| Crystal | Symmetry | System | Theory | Remark | Result |
|---|---|---|---|---|---|
| amorphous InGaZnO4 (cooled at 3 K/ps) | - | In atom (neighbours O at 2.12, 2.12, 2.27, 2.40 and 2.46 Å; H at 1.75 Å; nearest metal In at 3.23 Å; 1.75 Å from the defect) at an O vacancy holding one H (charge -1; as H on metal; the missing O was bonded to 2 In and 1 Ga; nearest metals Ga at 1.5 Å, In at 1.8 Å, In at 2.3 Å, Zn at 3.1 Å and Zn at 3.2 Å) | r2SCAN ΔSCF | not checked against measurements; a learned potential made the glass; it may ionize in a larger cell; metals trap two of the electrons, and in HSE06 such forms are almost never as stable as charge +1; without the cell's charged background, about 0.2 eV higher per unit of positive charge | In 3d core-level shift (CLS) from the mean In binding energy in the pristine film -0.58 eV |
| amorphous In-Ga-Zn oxide (In:Ga:Zn = 5:1:3) | - | In atom (neighbours O at 2.04, 2.04, 2.08 and 2.08 Å; nearest metal Zn at 3.22 Å; 2.37 Å from the defect) at an O vacancy (charge +2; the missing O was bonded to 4 In; nearest metals In at 2.2 Å, In at 2.4 Å, In at 2.4 Å, In at 2.4 Å and Zn at 3.6 Å) | r2SCAN ΔSCF | not checked against measurements; a learned potential made the glass; without the cell's charged background, about 0.2 eV higher per unit of positive charge | In 3d core-level shift (CLS) from the mean In binding energy in the pristine film 0.24 eV |
| amorphous In-Zn oxide (In:Zn = 1:5) | - | In atom (neighbours O at 2.12, 2.17, 2.20 and 2.33 Å; H at 1.73 Å; nearest metal Zn at 3.02 Å; 1.73 Å from the defect) at an O vacancy holding one H (charge -1; as H on metal; the missing O was bonded to 3 In; nearest metals In at 2.1 Å, In at 2.1 Å, In at 2.3 Å, In at 3.5 Å and Zn at 3.5 Å) | LAK ΔSCF on r2SCAN geometries | not checked against measurements; a learned potential made the glass; it may ionize in a larger cell; metals trap two of the electrons, and in HSE06 such forms are almost never as stable as charge +1; without the cell's charged background, about 0.2 eV higher per unit of positive charge | In 3d core-level shift (CLS) from the mean In binding energy in the pristine film -0.07 eV |
| bixbyite In2O3 | Ia-3 | vacancy of O next to a vacancy of O, charge +2, atom: In with 4 O at 2.22 to 2.29 Å, 2.0 Å from the defect | r2SCAN ΔSCF | such values missed their lab check, which had only other elements | indium 3d core-electron binding energy minus its value at the same site in the defect-free lattice 0.36 eV; ΔEB(In 3d) relative to the perfect-crystal In site average 0.38 eV; initial-state component of the indium 3d XPS chemical shift, referenced to the same crystallographic site in the defect-free host 1.04 eV; final-state term of the In 3d CLS (referenced to the equivalent site in the defect-free bulk) -0.68 eV |
| amorphous In-Ga-Zn oxide (In:Ga:Zn = 1:3:2) | - | In atom (with a share of the trapped electrons; neighbours O at 2.05, 2.23, 2.37 and 2.63 Å; nearest metal In at 2.90 Å; 1.44 Å from the defect) at an O vacancy holding one H (charge -1; as H on metal; the missing O was bonded to 2 In and 1 Ga; nearest metals In at 1.4 Å, In at 1.8 Å, Ga at 2.3 Å, Zn at 3.4 Å and Zn at 3.4 Å) | HSE06 ΔSCF on r2SCAN geometries | not checked against measurements; a learned potential made the glass; metals trap two of the electrons, and in HSE06 such forms are almost never as stable as charge +1; without the cell's charged background, about 0.2 eV higher per unit of positive charge | In 3d core-level shift (CLS) from the mean In binding energy in the pristine film -0.41 eV |
| amorphous In-Zn oxide (In:Zn = 2:1) | - | In atom (with a share of the trapped electrons; neighbours O at 2.20, 2.21, 2.26 and 2.32 Å; nearest metal In at 3.08 Å; 5.86 Å from the defect) at interstitial H (charge -1; as a hydroxyl; nearest metals Zn at 2.6 Å, In at 2.7 Å, In at 2.8 Å, Zn at 2.9 Å and In at 3.1 Å) | r2SCAN ΔSCF | not checked against measurements; a learned potential made the glass; it may ionize in a larger cell; metals trap two of the electrons, and in HSE06 such forms are almost never as stable as charge +1; without the cell's charged background, about 0.2 eV higher per unit of positive charge | In 3d core-level shift (CLS) from the mean In binding energy in the pristine film -0.24 eV |
| amorphous In-Ga-Zn oxide (In:Ga:Zn = 1:1:2) | - | metal atom (of those within 4 Å) whose 1s level changes most at interstitial H (charge +1) | LAK ΔSCF on r2SCAN geometries | not checked against measurements; a learned potential made the glass; without the cell's charged background, about 0.2 eV higher per unit of positive charge; some sites include a lasting rearrangement of the glass | average In 3d chemical shift at 4 indium sites from the mean indium binding energy in the defect-free film 0.17 eV; min. ΔBE(In 3d) (4 In sites, vs. mean In BE of the defect-free film) 0.01 eV; shift in In 3d core-electron binding energy (ΔCEBE) from the In average of the film without defects, maximum of 4 indium sites 0.26 eV; average Zn 2p chemical shift at 12 zinc sites from the mean zinc binding energy in the defect-free film 0.21 eV; min. ΔBE(Zn 2p) (12 Zn sites, vs. mean Zn BE of the defect-free film) -0.30 eV; shift in Zn 2p core-electron binding energy (ΔCEBE) from the Zn average of the film without defects, maximum of 12 zinc sites 0.59 eV |
| non-crystalline In–Ga–Zn oxide with [In]:[Ga]:[Zn] = 4:1:1 | - | In atom (with a share of the trapped electrons; neighbours O at 2.15, 2.21, 2.24 and 2.35 Å; nearest metal Ga at 2.71 Å; 4.44 Å from the defect) at an O vacancy holding one H (charge -1; as H on metal; the missing O was bonded to 2 In and 2 Ga; nearest metals Ga at 1.8 Å, Ga at 2.2 Å, In at 2.3 Å, In at 2.3 Å and Ga at 3.4 Å) | HSE06 ΔSCF on r2SCAN geometries | not checked against measurements; a learned potential made the glass; the structure isn't a minimum in HSE06; it may ionize in a larger cell; metals trap two of the electrons, and in HSE06 such forms are almost never as stable as charge +1; without the cell's charged background, about 0.2 eV higher per unit of positive charge | In 3d core-level shift (CLS) from the mean In binding energy in the pristine film -0.32 eV |
| amorphous Al2O3 on amorphous InGaZn4O7 | - | In atom (bonded to 4 O at 2.05 to 2.17 Å; 5.0 Å into the amorphous InGaZn4O7 from the interface) in a stack | HSE06 ΔSCF | atoms' shifts narrowly missed their lab check; one small model of the interface | indium 3d binding energy minus its average over the interior of the amorphous InGaZn4O7 layer 0.19 eV |
| non-crystalline In–Ga–Zn oxide with [In]:[Ga]:[Zn] = 10:1:1 | - | In atom (neighbours O at 2.04, 2.05, 2.10, 2.24 and 2.32 Å; nearest metal In at 3.06 Å; 2.05 Å from the defect) at an O vacancy (charge +2; the missing O was bonded to 2 In and 1 Ga; nearest metals In at 2.0 Å, In at 2.2 Å, Ga at 2.3 Å, In at 3.6 Å and Zn at 3.8 Å) | LAK ΔSCF on r2SCAN geometries | not checked against measurements; a learned potential made the glass; includes a lasting rearrangement of the glass; without the cell's charged background, about 0.2 eV higher per unit of positive charge | In 3d core-level shift (CLS) from the mean In binding energy in the pristine film 0.16 eV |
| amorphous In-Ga mixed oxide with a molar In-to-Ga ratio of 3:1 | - | In atom (neighbours O at 2.12, 2.15, 2.15, 2.27 and 2.38 Å; H at 1.80 Å; nearest metal In at 3.30 Å; 1.8 Å from the defect) at interstitial H (charge -1; as H on metal; nearest metals In at 1.8 Å, In at 1.9 Å, Ga at 2.8 Å, Ga at 3.2 Å and In at 3.5 Å) | HSE06 ΔSCF on r2SCAN geometries | not checked against measurements; a learned potential made the glass; usually not the lowest form at this charge; without the cell's charged background, about 0.2 eV higher per unit of positive charge | In 3d core-level shift (CLS) from the mean In binding energy in the pristine film -0.22 eV |
| amorphous In-Zn mixed oxide with a molar In-to-Zn ratio of 1:2 | - | In atom (neighbours O at 2.08, 2.13, 2.14, 2.20 and 2.24 Å; nearest metal Zn at 2.88 Å), quenched sample no. 2, free of defects | r2SCAN ΔSCF | not checked against measurements; a learned potential made the glass | In 3d core-level shift (CLS) from the mean In binding energy in the pristine film 0.14 eV |
| a-SiO2 on a-InGaZnO4 | - | In atom (bonded to 5 O at 1.98 to 2.43 Å; 3.3 Å from the defect's centre; 0.7 Å into the amorphous SiO2 from the interface) at an O vacancy (charge 0; 1.3 Å into the amorphous InGaZnO4 from the interface) in a stack | HSE06 ΔSCF | atoms' shifts narrowly missed their lab check; one small model of the interface; includes a wider rearrangement of the stack; includes this model's interface dipole | In 3d binding energy shift relative to the average inside the defect-free amorphous InGaZnO4 0.56 eV |
| non-crystalline In–Ga–Zn oxide with [In]:[Ga]:[Zn] = 4:2:3 | - | In atom (with a share of the trapped electrons; neighbours O at 2.11, 2.19, 2.21 and 2.26 Å; nearest metal In at 2.83 Å; 3.32 Å from the defect) at interstitial H (charge -1; as a hydroxyl; nearest metals Ga at 2.4 Å, Zn at 2.6 Å, Zn at 2.8 Å, In at 2.9 Å and Ga at 3.0 Å) | LAK ΔSCF on r2SCAN geometries | not checked against measurements; a learned potential made the glass; metals trap two of the electrons, and in HSE06 such forms are almost never as stable as charge +1; without the cell's charged background, about 0.2 eV higher per unit of positive charge | In 3d core-level shift (CLS) from the mean In binding energy in the pristine film -0.39 eV |
| amorphous In-Ga mixed oxide with a molar In-to-Ga ratio of 1:1 | - | In atom (neighbours O at 2.11, 2.19, 2.22, 2.26, 2.28 and 2.44 Å; nearest metal Ga at 3.13 Å), quenched sample no. 4, free of defects | HSE06 ΔSCF on r2SCAN geometries | not checked against measurements; a learned potential made the glass | In 3d core-level shift (CLS) from the mean In binding energy in the pristine film 0.51 eV |
| amorphous In-Ga-Zn oxide (In:Ga:Zn = 2:2:1) | - | In atom (neighbours O at 2.12, 2.13, 2.18, 2.20 and 2.34 Å; H at 1.86 Å; nearest metal In at 3.04 Å; 1.86 Å from the defect) at interstitial H (charge -1; as H on metal; nearest metals In at 1.9 Å, In at 2.0 Å, Ga at 2.6 Å, Ga at 3.1 Å and In at 3.1 Å) | LAK ΔSCF on r2SCAN geometries | not checked against measurements; a learned potential made the glass; usually not the lowest form at this charge; without the cell's charged background, about 0.2 eV higher per unit of positive charge | In 3d core-level shift (CLS) from the mean In binding energy in the pristine film -0.28 eV |